Computed values

Ba1 Cu1 Ga3 in I4mm, #107, (100) surface, 6.6 Å thick layer
functional: HSE06
work function: 3.28 eV

LaNbO4 in I41/a, Ce substituting for La, 10% Ce
functional: PBEsol
lattice constant a: 5.365 Å
lattice constant c: 11.48 Å
mean distance from the doped site to its 8 nearest neighbours: 2.456 Å
change in volume per atom: -0.330 %

Ag1 Au2 Sn1 in P4/mmm, #123, neutral gold vacancy (VAu), 32-atom supercell, elemental reference states
functional: HSE06
remark: doubtful: it includes the strain energy of another functional's geometry
formation energy: 0.57 eV

Al7 As5 P2 in Imm2, #44
functional: DD-RSH-CAM
computed widest gap near the Fermi level: 2.097 eV
computed gap between filled and empty levels: 2.097 eV

Co2 Cu1 Ti3 in P4/mmm, #123, (110) surface, 4.2 Å thick layer
functional: EAM (force field)
surface energy: 1.68 J/m²

Al6 Co1 Cu2 Ir1 in P3m1, #156
functional: r²SCAN+rVV10
density of states within about 0.4 eV of the Fermi level: 0.262 states/eV per atom

Au1 La2 Ni2 in Cmmm, #65
functional: PBEsol
bulk modulus: 86 GPa

Ag2 Ba1 S2 Si1 Te2 in C2, #5, (100) surface, 7.1 Å thick layer
functional: HSE12s
ionization energy: 6.03 eV